r2SCAN predicts that Na2Cu7S8 [R-3m] has a states at Fermi level of 0.412 per eV per atom.
PBE gives Pb2CsBr2Cl3 [I4cm] a volume of 34.5 Å³/atom.
LDA against the same mixture predicts that ordered CuTe0.5S1.5 [Cm] (compare: mixture) has an energy in LDA above the mixture of its competing phases of 63 meV per atom.
PBE predicts that TaTiLaO6 [P312] has a volume of 13.8 Å³/atom.